DFT results

| crystal | space group | system | method | result |
|---|---|---|---|---|
| Ru2N | R-3m, rhombohedral | under 8 GPa | SCAN+rVV10 | DOS within ~0.2 eV of EF 1.010 states/eV per atom; Fermi-surface average of vF 4.541 10⁵ m/s |
| NbS2 | R-3m | - | GFN1-xTB (tight binding) | DOS within ~0.2 eV of EF 1.083 states/eV per atom; Fermi-surface average of vF 1.956 10⁵ m/s |
| MnRh2 | C2/m | on the lattice of MnPd2 | BLYP | DOS within ~0.2 eV of EF 1.368 states/eV per atom; DOS spin polarization near EF 38.06 %; maximum spin magnetic moment on a single atom 3.441 μ_B |
| Nb2Cr3Mo | R-3m, rhombohedral | (0001)-plane biaxial strain: +1% | MN15-L | DOS within ~0.2 eV of EF 1.174 states/eV per atom |
| Fe3GaAl2 | P4/mmm, tetragonal | (001)-plane biaxial strain: -2.4% | PBEsol+SOC | DOS within ~0.2 eV of EF 1.079 states/eV per atom; maximum spin magnetic moment on a single atom 0.774 μ_B; max. abs. orbital moment on a single atom 0.039 μ_B |
| PtCuAl | Ama2, orthorhombic | - | LDA (VWN) | DOS within ~0.2 eV of EF 0.344 states/eV per atom |
| InSn | P63/mmc, hexagonal | - | r2SCAN | DOS within ~0.2 eV of EF 0.499 states/eV per atom |
| samarium oxysulfide | P-3m1, trigonal | - | mTASK | DOS within ~0.2 eV of EF 0.583 states/eV per atom; DOS spin polarization near EF 100 %; maximum spin magnetic moment on a single atom 4.982 μ_B |